r²SCAN+rVV10 predicts that an inhibitor layer of benzaldehyde (bound by benzaldehyde → benzaldehyde*) on bare (100) face of TiN (in-plane cell area 1.78 nm², areal density of 0.6 molecules/nm²) has an electron work function of 3.17 eV.